CaF2-type CoSi2, (110) surface, non-spin-polarized / r2SCAN / E_surf 1.96 J/m^2
CsNa2SbSe4 (I-42m, #121), (001) surface / r2SCAN+rVV10 (remark: perhaps lowered by a distortion) / E_surf 0.35 J/m^2
YNi2Pd4 (Cmmm), (151) surface / PBEsol / E_surf 1.78 J/m^2
Fe3Ni24Ge5 (Pm-3m), (110) surface / r2SCAN / E_surf 2.24 J/m^2
α-As2Te3, (40-1) surface / r2SCAN / E_surf 0.11 J/m^2
K2SnO3 (Pnma, #62), (110) surface / r2SCAN / E_surf 0.64 J/m^2
HfNbMn4 (P63mc, #186), (10-10) surface / PBEsol / E_surf 2.97 J/m^2
LaFeGeSi (Cmcm, #63), (010) surface / r2SCAN / E_surf 1.36 J/m^2